1. nickel scandium iodide NiSc7I12 in R-3, #148: r2SCAN+rVV10 in-plane electron effective mass m*_ab 1.8 m0, effective electron mass in the c direction 1.4 m0
2. GaS2BrO8 in C2/m, #12: r2SCAN + SOC spin-splitting energy ΔE (VB) 0.00 meV, linear spin-splitting coefficient for holes 0.00 eV Å, SOC-induced conduction-band spin splitting 0.00 meV, conduction band spin splitting parameter α_c 0.00 eV Å
3. V6WFe5 intermetallic in Immm, #71: r2SCAN meta-GGA magnetic polarization J 0.28 T, spin polarization at the Fermi level 35 %
4. CaY2Mg intermetallic in P4mm, #99: r2SCAN meta-GGA ⟨q_Bader⟩(Ca) 1.13 e, ⟨q_Bader⟩(Mg) -1.12 e
5. C24H16Cl2CuN2O4 in P-1, #2: r2SCAN+rVV10 mean N Bader volume 13.0 Å³, mean H Bader volume 6.0 Å³, mean Cu Bader volume 11.2 Å³, mean C Bader volume 10.1 Å³, mean O Bader volume 15.9 Å³, mean Cl Bader volume 31.5 Å³
6. MgAm2(BO3)2 in C2/m, #12: r2SCAN meta-GGA ⟨q_Bader⟩(Mg) 1.77 e, ⟨q_Bader⟩(Am) 1.57 e, ⟨q_Bader⟩(B) 2.38 e, ⟨q_Bader⟩(O) -1.61 e
7. Ti3Au2In3 intermetallic in P-62m, #189: r2SCAN meta-GGA λ_dip (reflectance) 400 nm, reflectivity at the dip 43 %
8. CsHo(SeO4)2 in P-3, #147: r2SCAN meta-GGA mean Cs Bader volume 37.5 Å³, mean Ho Bader volume 13.3 Å³, mean Se Bader volume 8.5 Å³, mean O Bader volume 18.4 Å³